A C atom (in a molecule with no bond to the surface; bonded to H, 2 C and Hf; one of 10 alike) of intact adsorbed HfCp2Me2 on α-cristobalite SiO2(101) with 4.9 single silanols per nm² (coverage 0.61 per nm²) was studied in HSE06 ΔSCF on r²SCAN+rVV10 geometries (remark: not checked against measurements), where its core-level C 1s binding-energy shift (relative to C bonded to H, 2 C and Hf in gaseous HfCp2Me2) equals -0.39 eV.